Computed values

hexagonal MoSe2(0001)/tetragonal MgF2(101) heterojunction by r²SCAN+rVV10 with HSE06 band edges → valence offset (film less substrate) 5.25 eV, conduction offset (film less substrate) -2.98 eV
hexagonal BaNiO3(11-20)/cubic CaO(100) heterojunction by r²SCAN+rVV10 with HSE06 band edges → valence offset (film less substrate) -1.34 eV, conduction offset (film less substrate) -3.45 eV